First-principles data

r2SCAN molecular dynamics run on clean W(110) surface, one impact of a neutral 5 eV F atom, normally incident on a substrate at 0 K, aimed 0.1 Å off the outermost tungsten atom, along a line 0.10 Å from top-layer tungsten and 1.48 Å from tungsten 2.1 Å beneath the top, depths from the outermost substrate atom, negative on the vacuum side (remark: the total energy wasn't well conserved; one trajectory, not a mean) finished: net potential-energy increase ΔE_p after 41.4 fs = -1.70 eV, net potential-energy increase ΔE_p after 86.4 fs = 1.08 eV
r2SCAN molecular dynamics run on Si(100)-(2×1):Cl surface (one Cl per dimer atom) after substitution of F for Cl at 3.4 sites/nm², recoil ejection of SiF from the surface, 8.091 eV of recoil energy imparted along the outward normal to the entire SiF moiety, attached via 3 Si–Si bonds with its Si lying 1.93 Å beneath the topmost atom, 1.18 nm² simulation cell, 0 K, single run finished: net potential-energy increase ΔE_p after 112.05 fs = 6.41 eV, net potential-energy increase ΔE_p after 141.48 fs = 6.61 eV
r2SCAN molecular dynamics run on clean Pt(111) surface, one impact of a neutral 6.8 eV Xe atom, angle to normal: 45°, impact parameters: 0.94 Å and 1.90 Å (two top-layer Pt atoms), slab temperature: 0 K, depth origin: topmost host atom, positive downward (remark: one trajectory, not a mean) finished: net potential-energy increase ΔE_p after 387.1 fs = 0.79 eV